Simulation summary

With DFT (PBEsol), we obtain for CdCrSe2 (R3m) (-2% uniaxial strain along [11-20]) an electronic density of states near the Fermi level (within about 0.2 eV) of 0.501 states/eV per atom, a ⟨v_F⟩ of 2.994 10⁵ m/s, a spin polarization near the Fermi level of 100 %, a largest local magnetic moment (spin contribution) of 3.576 Bohr magnetons, a strain energy per atom of 0.796 meV per atom and an axial stress under uniaxial loading (tensile positive) of -0.549 GPa.

Calculations on AuGaTe2 (P-3m1, no. 164) with r2SCAN+rVV10 yield an electronic density of states near the Fermi level (within about 0.2 eV) of 0.419 states/eV per atom and a ⟨v_F⟩ of 7.517 10⁵ m/s.

With MS2, we obtain for Ni2AlSb (P4mm, no. 99) an electronic density of states near the Fermi level (within about 0.2 eV) of 0.381 states/eV per atom and a ⟨v_F⟩ of 5.219 10⁵ m/s.

Calculations on Ge2SbGaTe5 (P3m1, no. 156) with LDA (VWN) yield an electronic density of states near the Fermi level (within about 0.2 eV) of 0.283 states/eV per atom.